First-principles data

(110) surface of silicon covered by hydrogen atoms, band of the Si-H stretch of SiH bonded to Ge and two Si (one mode per cell) at the reacting site after the step H* + H* → H2(g) (at two bonded surface atoms (Si-H and Ge-H)), computational cell 1.3 nm² in area
functional: rev-vdW-DF2
remark: the product may have lower forms
average length of the stretching bonds: 1.511 Å

amorphous SiO2 with 4.1 OH per nm², band of the Si-H stretch of SiH3 bonded to O (the lower in wavenumber of 2 such; one mode per cell) at the reacting site before the step O-H* + O-SiH3* → (O)2SiH2* + H2 (earlier: SiH3(NiPr2) binds at O-H and loses NiPr2 as HNiPr2), 1.5 nm² cell
functional: rev-vdW-DF2
remark: one small patch, and a learned potential made the glass
average length of the stretching bonds: 1.494 Å